crystal & case & theory & remark & result \\
\hline
undercoordinated Si atom with one dangling bond and one bond each to Ge, O and Si in the vicinity of the interface of SiO$_{2}$ with strained Si$_{0.5}$Ge$_{0.5}$(001) lattice-matched to Si & 0.7 Å into the Si0.5Ge0.5 from interface 2, total charge 0, reaction: Si-H + HF → Si-F + H2 & RPBE + transition-state theory with a kT/h prefactor & one path at one site in one model; not checked against measurements & log10 of the zero-point-corrected forward rate per second (at 125 °C) -0.4; log10 of the zero-point-corrected forward rate per second (at 400 °C) 5.3 \\
Si3≡Si• dangling bond near the SiO$_{2}$/Si(001) interface & 0.7 Å into the Si from interface 2, total charge 0, reaction: Si-H → bare Si + H in a nearby bond & HISS + transition-state theory with a kT/h prefactor & one path at one site in one model; the same calculation in HSE06 missed its lab check & log10 of the zero-point-corrected forward rate per second (at 125 °C) -19.0; log10 of the zero-point-corrected forward rate per second (at 400 °C) -5.7 \\
regular germanium-germanium bond near the interface of GeO$_{2}$ with (001) germanium (structural model 2) & 0.0 Å into the Ge from interface 1, total charge 0, reaction: Ge-Ge + H2O → Ge-OH + H-Ge & HISS + transition-state theory with a kT/h prefactor & one path at one site in one model; the bonds that change differ from those named; not checked against measurements & log10 of the zero-point-corrected forward rate per second (at 125 °C) -10.5; log10 of the zero-point-corrected forward rate per second (at 400 °C) -0.7; log10 of the zero-point-corrected reverse rate per second (at 125 °C) -2.2; log10 of the zero-point-corrected reverse rate per second (at 400 °C) 4.2 \\
near-interface C dangling bond backed by three Si, SiO$_{2}$ on the polar faces of 4H-SiC, model 3 & 0.7 Å into the 4H-SiC from interface 2, the C face, (000-1), of 4H-SiC against SiO2, total charge 0, reaction: C-H → bare C + H in a nearby bond & RPBE + transition-state theory with a kT/h prefactor & one path at one site in one model; the bonds that change differ from those named; the same calculation in HSE06 missed its lab check & log10 of the zero-point-corrected forward rate per second (at 125 °C) -29.6; log10 of the zero-point-corrected forward rate per second (at 400 °C) -12.0 \\